At the r2SCAN level, SrPd2P3 in P21/c shows an average partial charge on strontium by Bader partitioning of 1.53 e, an average partial charge on palladium by Bader partitioning of -0.23 e and an average partial charge on phosphorus by Bader partitioning of -0.36 e. At the r2SCAN level, ordered VW1.5Mo1.5 in Immm, No. 71 shows an average partial charge on vanadium by Bader partitioning of 0.62 e, an average partial charge on tungsten by Bader partitioning of -0.29 e and an average partial charge on molybdenum by Bader partitioning of -0.12 e. According to r2SCAN, Sr2CdZn4Sn3 in P-4m2 has an average partial charge on strontium by Bader partitioning of 1.39 e, an average partial charge on cadmium by Bader partitioning of -0.22 e, an average partial charge on zinc by Bader partitioning of -0.15 e and an average partial charge on tin by Bader partitioning of -0.65 e. At the r2SCAN level, Ni6Cu5Sb in P2/m shows an average partial charge on nickel by Bader partitioning of -0.08 e, an average partial charge on copper by Bader partitioning of 0.03 e and an average partial charge on antimony by Bader partitioning of 0.33 e. According to r2SCAN, Y2Ir3CuAl4 in P-4m2 has an average partial charge on yttrium by Bader partitioning of 1.81 e, an average partial charge on iridium by Bader partitioning of -3.35 e, an average partial charge on copper by Bader partitioning of -0.84 e and an average partial charge on aluminum by Bader partitioning of 1.82 e. According to r2SCAN, Sn2V5Ta in P-4m2, No. 115 has an average partial charge on tantalum by Bader partitioning of 0.05 e, an average partial charge on vanadium by Bader partitioning of 0.45 e and an average partial charge on tin by Bader partitioning of -1.15 e. According to r2SCAN, TiGa2O5 in C2/c, No. 15 has an average partial charge on gallium by Bader partitioning of 2.02 e, an average partial charge on titanium by Bader partitioning of 2.38 e and an average partial charge on oxygen by Bader partitioning of -1.28 e. At the r2SCAN+rVV10 level, LuNa3At6 in C2, No. 5 shows an average partial charge on sodium by Bader partitioning of 0.85 e, an average partial charge on lutetium by Bader partitioning of 1.87 e and an average partial charge on astatine by Bader partitioning of -0.74 e.